Computed values

Within DFT (r2SCAN), Ce<sub>2</sub>Mg<sub>8</sub>As<sub>7</sub> in R-3m (remark: the magnetic order is undecided) is found to have a magnetization M of 0.00 μB/atom. Cr5F11 in Amm2 was studied in r²SCAN+U, where its magnetization M equals 0.00 μB/atom. Within DFT (r2SCAN), ZrCuSiAs in P4/nmm is found to have a crystal density of 6.63 g/cm³, a signed distance to the hull of all other phases (positive above) of 14 meV per atom, an E<sub>coh</sub> of 4.95 eV/atom and a density of states at the Fermi energy of 0.16 per eV per atom. Within r²SCAN+rVV10, KSiN<sub>2</sub>H in Cmce is found to have a magnetization M of 0.00 μB/atom.